Calculated properties

CdK2S4Sn (I-4), (100) surface, film thickness 10.9 Å; vdW-DF2; ionisation energy 6.00 eV
BiInS, Te(S) defect in a sheet, 1/12 substitution; HISS; ionisation energy 5.36 eV
Al2As4In3Sb (Imm2), (010) surface, film thickness 8.5 Å; WC; ionisation energy 4.69 eV
Cd2HgSeTe2 (Cmc2_1), (010) surface, film thickness 7.8 Å; r2SCAN; ionisation energy 5.56 eV
CrGeO4 (I4_1md), (110) surface, film thickness 4.4 Å; PBEsol; ionisation energy 6.49 eV
Cd3Mg2S4Te (R3m), (11-20) surface, film thickness 4.2 Å; r2SCAN+rVV10; ionisation energy 6.20 eV
silicon monotelluride (SiTe) (C2), two-dimensional (2D) nanosheet, 3-layer slab; r2SCAN+D3(BJ); ionisation energy 4.31 eV
CuGd3O6 (P-1), (110) surface, film thickness 5.9 Å; r2SCAN; ionisation energy 5.62 eV
Bi2CsF7 (Cmmm), (100) surface, film thickness 10.9 Å; HISS; ionisation energy 7.74 eV
AgCuIn2Se4 (I-42m), (100) surface, film thickness 11.8 Å; r2SCAN+D3(BJ); ionisation energy 5.73 eV
CdFrP (P4/nmm), (100) surface, film thickness 6.7 Å; r2SCAN; ionisation energy 3.16 eV
Cd2CuInS4 (I-42m), (100) surface, film thickness 11.3 Å; r2SCAN; ionisation energy 5.07 eV
CaCl2Cs2I2 (I4/mmm), (100) surface, film thickness 5.4 Å; HSE06; ionisation energy 6.34 eV
HgZn4SeTe4 (Cm), (010) surface, 6.4 Å film; HISS; ionisation energy 6.03 eV
In2GaAs2Sb (I-4m2), (100) surface, 10.7 Å film; vdW-DF2; ionisation energy 4.80 eV
Cd2HgMgTe4, (11-20) slab, ≈9 Å thick, Te → S substitution at the outermost Te sites; HSE06; ionisation energy 5.92 eV
Hf3SnS8 (P2/m), sheet, 1 layer; r2SCAN+D3(BJ); ionisation energy 6.85 eV
Cd2MgSe3 (P-3m1), (10-10) surface, film thickness 10.3 Å; TASK; ionisation energy 4.98 eV
Cs2K2HgSb2 (R-3m), (11-20) surface, 9.1 Å film; HSE06; ionisation energy 3.06 eV
In5P2AsSb2 (Imm2), (100) surface, 8.7 Å film; HISS; ionisation energy 5.50 eV
In2Ga3AsSb4 (Imm2), (010) surface, 6.6 Å film; r2SCAN; ionisation energy 4.65 eV
AlInTe2 (R3m), (11-20) surface, film thickness 10.1 Å; r2SCAN; ionisation energy 4.86 eV
BiSbTe3 (R3m), sheet, 2 layers; r2SCAN+D3(BJ) (remark: doubtful); ionisation energy 5.11 eV
BGa4P4Sb (R3m), (11-20) surface, film thickness 3.8 Å; r2SCAN; ionisation energy 5.52 eV